Calculated properties

According to HSE06 on r2SCAN geometries, an In atom (bonded to 5 O at 2.07 to 2.24 Å) in amorphous InGaZnO4 (defect-free, quenched sample 3) (remark: such values missed their lab check, which had only other elements; a learned potential made the glass) has a nuclear quadrupole interaction constant C_Q(¹¹⁵In) of 295 MHz.